Formula & System & Method & Remark & net growth per cycle of molybdenum at a deposition temperature of 300 °C [atoms/nm²] & net growth per cycle of molybdenum at a deposition temperature of 400 °C [atoms/nm²] \\
\hline
thermal atomic layer deposition of Mo on Mo(321) from MoO$_{2}$Cl$_{2}$ and SiH$_{4}$, with MoO$_{2}$Cl$_{2}$ dosed first & doses: 10 Pa for 2 s then 100 Pa for 10 s, with 5 s purges & a mean-field microkinetic model on r2SCAN+rVV10//rev-vdW-DF2 (worse than guessing on published processes) & this model missed its lab check; every site acts as a step edge in the model; some by-products' volatility is assumed; saturation is unsure, as dense layers rebuild the surface; no growth of Mo, with solid SiO2 favoured; that may be false, as this functional puts deposition too far uphill & 0.00 & 0.00 \\